First-principles data

ordered SrZr0.5Ti0.5O3 (No. 87), (100)-oriented surface, 5.7 Å film
functional: MACE-MPA-0+D3(BJ) (machine-learned potential)
surface energy: 1.11 J/m²

HfSnO4 (No. 14), (001)-oriented surface, 10.8 Å film
functional: DFT (PBEsol)
remark: doubtful: it includes the strain energy of another functional's geometry
surface energy: 1.50 J/m²

TaWCO (P3m1), (11-20) surface, 4.5 Å film
functional: DFT (PBE)
surface energy: 0.74 J/m²

B1 zirconium mononitride, (001)-oriented surface, 9.1 Å film
functional: DFT (PBEsol)
surface energy: 1.68 J/m²

ordered Ge0.5Si0.5O2 (No. 9), (010)-oriented surface, 8.9 Å film
functional: PET-MAD-S 1.6 (machine-learned potential)
surface energy: 1.06 J/m²

ZrTa2C3 (P-3m1), (10-10) surface, 8.4 Å film
functional: PET-MAD-S 1.6 (machine-learned potential)
surface energy: 3.90 J/m²

MgHg2S2Se (P3m1), (11-20) surface, 6.3 Å film
functional: DFT (PBE)
remark: doubtful: it includes the strain energy of another functional's geometry
surface energy: 0.34 J/m²

AgNiSn2 (P-3m1), (10-10) surface, 7.2 Å film
functional: WC
remark: doubtful: it includes the strain energy of another functional's geometry
surface energy: 0.96 J/m²

WTiO4 (No. 14), (001)-oriented surface, 7.5 Å film
functional: DFT (PBE)
surface energy: 1.14 J/m²

ordered WGe0.5Si1.5 (No. 38), (010)-oriented surface, 9.1 Å film
functional: DFT (PBEsol)
surface energy: 2.35 J/m²

ScInF6 (No. 148), (10-10)-oriented surface, 4.9 Å film
functional: DFT (PBE)
remark: doubtful: it includes the strain energy of another functional's geometry
surface energy: 0.54 J/m²

PdPtF6 (No. 148), (11-20)-oriented surface, 7.9 Å film
functional: DFT (PBE)
surface energy: 0.47 J/m²

orthorhombic tridymite (silicon dioxide) (No. 20), (110)-oriented surface, 4.3 Å film
functional: DFT (PBEsol)
surface energy: 0.54 J/m²
expt.: SiO2 (phase not stated): mean surface energy = 0.2577 J/m² (powder, filler surface in air, sum of dispersion and polar components, gravimetric wetting measurement)

Li3Al2GaO6 (No. 12), (010)-oriented surface, 12.8 Å film
functional: DFT (PBEsol)
surface energy: 2.09 J/m²

NbAs (niobium arsenide) (No. 109), (110)-oriented surface, 7.3 Å film
functional: DFT (PBEsol)
surface energy: 2.16 J/m²

In2AlN3 (Imm2), (010) surface, 10.2 Å film
functional: DFT (PBE)
remark: doubtful: it includes the strain energy of another functional's geometry
surface energy: 1.50 J/m²

TaPbSe2 (No. 187), (11-20)-oriented surface, 10.2 Å film
functional: SevenNet-0 (machine-learned potential)
surface energy: 0.53 J/m²

YScInN3 (No. 107), (110)-oriented surface, 9.3 Å film
functional: DFT (LDA)
remark: doubtful: it includes the strain energy of another functional's geometry
surface energy: 1.13 J/m²

ordered Hf0.5Zr0.5Se2 (No. 119), (100)-oriented surface, 10.5 Å film
functional: MACE-MPA-0 (machine-learned potential)
surface energy: 0.11 J/m²

hexagonal indium(III) nitride, (10-10)-oriented surface, 9.3 Å film
functional: RPBE
remark: doubtful: it includes the strain energy of another functional's geometry
surface energy: 1.10 J/m²

VMnP (P4/nmm), (100) surface, 3.5 Å film
functional: PET-OMat-S (machine-learned potential)
surface energy: 2.15 J/m²

NiPt (No. 166), (11-20)-oriented surface, 6.7 Å film
functional: MEAM (force field)
surface energy: 2.08 J/m²

In3PAsSb (No. 8), (010)-oriented surface, 6.5 Å film
functional: PET-OMAD-S (machine-learned potential)
surface energy: 0.54 J/m²

Na3PSe4 (sodium tetraselenophosphate) (No. 114), (001)-oriented surface, 11.2 Å film
functional: DFT (PBEsol)
remark: doubtful: it includes the strain energy of another functional's geometry
surface energy: 0.30 J/m²

NbPS (No. 71), (001)-oriented surface, 5.9 Å film
functional: PET-OMat-S (machine-learned potential)
surface energy: 1.42 J/m²

Li4CaMgSi2 (No. 160), (11-20)-oriented surface, 6.7 Å film
functional: DFT (PBEsol)
surface energy: 0.76 J/m²

ordered InP0.5As0.5 (No. 160), (11-20)-oriented surface, 6.4 Å film
functional: PBEsol+D3(BJ)
remark: doubtful: it includes the strain energy of another functional's geometry
surface energy: 0.86 J/m²

PbSnSTe (Pmmn), (100) surface, 4.4 Å film
functional: DFT (PBEsol)
surface energy: 0.27 J/m²

ordered AlP0.5As0.5 (No. 31), (110)-oriented surface, 6.8 Å film
functional: DFT (PBE)
remark: doubtful: it includes the strain energy of another functional's geometry
surface energy: 0.74 J/m²

sphalerite zinc(II) selenide, (110)-oriented surface, 12.0 Å film
functional: DFT (PBEsol)
surface energy: 0.41 J/m²
expt.: surface energy = 0.6 J/m² ((110) face, fracture energy, fracture experiments)

BaHfO2 (No. 160), (11-20)-oriented surface, 5.5 Å film
functional: SevenNet-0 (machine-learned potential)
surface energy: 0.04 J/m²

Sn2SeTe (R-3m), (11-20) surface, 8.6 Å film
functional: DFT (PBEsol)
surface energy: 0.32 J/m²